At the HSE06 hybrid DFT level, BaAg2Al2 (space group #139) shows a D(E) averaged from about 0.4 eV below to about 0.4 eV above E_F of 0.433 states/eV per atom. According to GGA-PBEsol, V4AuSiB2 (space group #38) has an atomic volume of 12 A^3/atom. At the r²SCAN+D3(BJ) level, the (010) surface of Ca2Ga3Al (space group Cm) (9.0 Å film) shows a calculated band gap of 0.0 eV. At the GAM level, a (100)-oriented MnFe5Ni6 surface (space group #12) (18.2 Å film) shows a vacuum work function of 4.6 eV. According to GGA-PBEsol, a neutral vacant O site (VO) (site 5 of 5) in Mg2AsPO7 (space group #8) (55-atom cell) has a calculated max. energy gap near E_F of 3.479 eV and a calculated HOMO-LUMO gap of 3.479 eV. According to GGA-PBEsol, ZrSi2C3 (space group #25) has a calculated HOMO-LUMO gap of 0.000 eV. According to PET-MAD-S 1.6 (machine-learned potential), Y6Pd3In22Sn2 (space group #3) (middle pair) has a pair interaction energy E_int (negative values indicate attraction) of 0.219 eV. According to GGA-PBEsol, a (100)-oriented CaRuRhAs2 surface (space group #119) (8.2 Å film) has a D(E) averaged from about 0.2 eV below to about 0.2 eV above E_F of 0.629 states/eV per atom. At the GGA-PBEsol level, HgGa2Po4 (space group I-42m) shows an isotropic shear modulus μ (Hill approximation) of 12.73 GPa, a Young's modulus (Voigt–Reuss–Hill average) of 33.80 GPa, a c11 of 47.82 GPa, a c12 of 35.57 GPa, a c13 of 23.75 GPa and a c33 of 39.35 GPa. According to GAM, a (0001) film of Fe2Co2Ge (about 12 Å thick (on the ordered crystal's own axes), with Ni for the outermost Fe) has a calculated band gap of 0.0 eV. At the HSE06 hybrid DFT level, Ti2Ge (space group #129) shows a D(E) averaged from about 0.4 eV below to about 0.4 eV above E_F of 0.658 states/eV per atom. According to MACE-MPA-0 (machine-learned potential), PbBi2TeSe3 (space group #10) (remark: doubtful: it includes the strain energy of another functional's geometry) has a heat of formation of -0.4 eV atom⁻¹.